Simulation summary

With HSE06, we obtain for Si on Ge's site next to Y on Ge's site in alpha-quartz GeO2 (space group P3121) (remark: Si_Ge–Y_Ge can rearrange into a lower defect) a net spin moment (charge 0) of 1 μB and a net spin moment (charge -1) of 0 μB.

Calculations on the GaCuIrNi(100) surface (space group No. 216) (outermost layer a half layer of CuGa, subsurface NiIr) with r2SCAN yield a work function of 4.70 eV.